Simulation summary

We ran r2SCAN on r2SCAN+rVV10 geometries on intact adsorbed SnBr4 on hydroxylated (0001) surface of α-Al2O3 with a bridging OH density of 15.3 nm⁻² (adsorbate coverage of 0.73 per nm²) (remark: a bond of the surface opens) and found that its adsorbate-induced vacuum level shift relative to the adsorbate-free surface is 1.20 eV. When the adsorbed product of the step N-Hf(C5H5)(NMe2)2* + N2H4 → N-Hf(C5H5)(NMe2)(NHNH2)* + HNMe2 (earlier: HfCp(NMe2)3 binds at N-H and loses NMe2 as HNMe2) on β-Si3N4(0001) with 6.0 NH2 and 6.0 NH per nm² (coverage 0.67 per nm²) is calculated with r2SCAN on r2SCAN+rVV10 geometries (remark: the product may have lower forms), the adsorbate-induced vacuum level shift relative to the adsorbate-free surface is 0.04 eV. When reacted TaCl5 (inserted into a surface Si-O bond) on dried amorphous SiO2, with strained, exposed Si and 1.4 free OH per nm² (coverage 0.69 per nm²) is calculated with r2SCAN on r2SCAN+rVV10 geometries (remark: one small patch, and a learned potential made the glass; the surface is metastable, as it has a lower form; other products may be lower), the adsorbate-induced vacuum level shift relative to the adsorbate-free surface is 0.48 eV. When intact adsorbed Sn(NMe2)4 on clean Si(100)-p(2×2) with buckled dimers (adsorbate coverage of 0.85 per nm²) is calculated with r2SCAN on r2SCAN+rVV10 geometries (remark: at best metastable, as a reacted form is lower), the adsorbate-induced vacuum level shift relative to the adsorbate-free surface is -1.14 eV. We ran r2SCAN on r2SCAN+rVV10 geometries on the adsorbed product of the step O-H* + AlEt3 → O-AlEt2* + C2H6 on am-HfO2 with a surface OH concentration of 6.7 per nm² (adsorbate coverage of 0.84 per nm²) (remark: one small patch, and a learned potential made the glass; the product may have lower forms) and found that its adsorbate-induced vacuum level shift relative to the adsorbate-free surface is 0.61 eV. When the adsorbed product of the step O-H* + HfCl4 → O-HfCl3* + HCl on OH/H-terminated AlN(10-10) (one OH on each top-layer Al, one H on each top-layer N) (adsorbate coverage of 1.08 per nm²) is calculated with r2SCAN on r2SCAN+rVV10 geometries (remark: the surface is metastable, as it has a lower form; the product may have lower forms), the adsorbate-induced vacuum level shift relative to the adsorbate-free surface is 1.25 eV. We ran r2SCAN on r2SCAN+rVV10 geometries on reacted Si(OEt)4 (split into C6H15O3Si (on O and Zn) and C2H5O (on Zn)) on bare a-InGaZnO4 surface (adsorbate coverage of 0.86 per nm²) (remark: one small patch, and a learned potential made the glass; other products may be lower) and found that its adsorbate-induced vacuum level shift relative to the adsorbate-free surface is -1.07 eV. We ran r2SCAN on r2SCAN+rVV10 geometries on the adsorbed product of the step O-H* + ZrCp(NMe2)3 → O-Zr(C5H5)(NMe2)2* + HNMe2 on hydroxylated monoclinic ZrO2(-111), with 4.5 bridging OH per nm² (coverage 0.75 per nm²) (remark: the product may have lower forms) and found that its adsorbate-induced vacuum level shift relative to the adsorbate-free surface is -0.19 eV.